At the HSE level, oxygen vacancy (V_O) close to the interface between amorphous ZrO$_2$ and amorphous SiO$_2$ (4-coordinated site (all Zr) in amorphous ZrO$_2$, 3.0 Å away from interface 2) (remark: one site in one model; a metastable level; the glass itself may hold the carrier; this method missed its lab check) shows a vertical charge transition level above the VBM of amorphous ZrO$_2$ (charge +1 → 0) of 5.28 eV, an energy gained by relaxing the defect in charge state 0 from the geometry of charge state +1 of 0.89 eV, a vertical charge transition level above the VBM of amorphous ZrO$_2$ (charge 0 → +1) of 3.37 eV, an energy gained by relaxing the defect in charge state +1 from the geometry of charge state 0 of 1.02 eV and a configuration coordinate displacement ΔQ for the +1/0 transition of 3.4 amu^½ Å.